Simulation summary

cubic W3Pt (Pm-3n), +2% equibiaxial strain in (001), other strain components zero; vdW-DF-cx; density of states within about 0.2 eV of the Fermi energy: 0.962 states/eV per atom
monoclinic Ba3Pd2P4 (C2/m); DFT-HSE06 (remark: doubtful); density of states within about 0.2 eV of the Fermi energy: 0.153 states/eV per atom